When GaAl2N2P (space group P3m1, No. 156) is calculated with hybrid DFT (HSE06), the C33 is 296.8 GPa, the C44 is 63.14 GPa, the Poisson's ratio from the Hill-averaged bulk and shear moduli is 0.270 and the calculated Vickers hardness (empirical relation) is 11.90 GPa. We ran r2SCAN+SOC on Au_Pd (next to 8 Pd and 4 W) in WPd7 (space group I4/mmm, No. 139) (1 out of 28) (remark: doubtful: it includes the strain energy of another functional's geometry) and found that its ΔE_sub is 0.62 eV. We ran DFT (PBEsol) on a (010)-oriented BaAuBiSe3 surface (space group P2_1/m, No. 11) (t_film = 4.2 Å) (remark: doubtful: the cells may differ in a second way, such as a distortion that only some of them made, so their differences needn't come from the stated change) and found that its EA is 3.31 eV. We ran DFT (PBEsol) on Zr_Ca in Ca2IrPt3Si4 (space group C222, No. 21) (1 out of 6) and found that its ΔE_sub is 0.21 eV. We ran hybrid DFT (HSE06) on a (10-10)-oriented Zr3Ti3Ge2Si surface (space group P-62m, No. 189) (t_film = 6.1 Å) (remark: doubtful: it includes the strain energy of another functional's geometry) and found that its E_surf is 2.36 J/m². When a (110)-oriented ZrV4Ru5 surface (space group P4/mmm, No. 123) (t_film = 6.3 Å) is calculated with r2SCAN+D3(BJ), the work function φ is 4.56 eV. When a (010)-oriented ZrPt4Pd surface (space group Cmcm, No. 63) (t_film = 11.9 Å) is calculated with DFT-LDA, the DOS near E_F (about ±0.2 eV) is 0.751 states/eV per atom. We ran DFT (r2SCAN) on Y_Ca in CaAgGe2 (space group Pnma, No. 62) (1 out of 8) and found that its length of lattice vector a is 6.946 Å, its b-axis lattice constant is 4.368 Å, its length of lattice vector c is 11.16 Å, its avg. dopant–NN distance (14 neighbors) is 3.312 Å and its relative variation of the volume per atom is -0.873 %. We ran HSE06+BSE on Ge2O3 (space group R-3, No. 148) and found that its median ħω of optical transitions is 6.716 eV. When K2Ag2TiS4 (space group C222, No. 21) is calculated with PBEsol+DMFT, the max. long-lived d moment (PM state) is 0.015 μ_B and the maximum instantaneous local moment of a d shell is 1.517 μ_B. We ran r2SCAN+rVV10 on a (100)-oriented SrCaNb2O6 surface (space group I-42m, No. 121) (t_film = 8.4 Å) and found that its work function φ is 2.70 eV. When N_i⁰ in MgCo (space group Fd-3m, No. 227) (periodic cell with 24 atoms) is calculated with hybrid DFT (HSE06), the DOS near E_F (about ±0.4 eV) is 0.276 states/eV per atom, the degree of spin polarisation around E_F is -8.45 % and the largest atomic spin magnetic moment is 2.158 μ_B. We ran DFT-LDA on Vac_As⁰ (site 2 of 2) in Y4As3Te (space group P6_3/mmc, No. 194) (relative to the pure elements, supercell of 48 atoms) (remark: doubtful: it includes the strain energy of another functional's geometry) and found that its defect formation energy is 4.43 eV. We ran DFT (PBEsol) on Cd_Ga (next to 1 Ga, 5 Hf and 3 Zn) in Hf3ZnGa3 (space group C2/m, No. 12) (1 out of 18) and found that its ΔE_sub is 1.27 eV. We ran DFT (PBEsol) on a (110)-oriented Ti3Fe2Ga surface (space group P4/mmm, No. 123) (t_film = 4.1 Å) and found that its work function φ is 4.24 eV. When Bi_Zr⁰ (site 1 of 2) in Zr3Ni4Bi2Sb2 (space group Fmm2, No. 42) (relative to the pure elements, supercell of 33 atoms) is calculated with hybrid DFT (HSE06) (remark: doubtful: it includes the strain energy of another functional's geometry), the defect formation energy is 3.52 eV.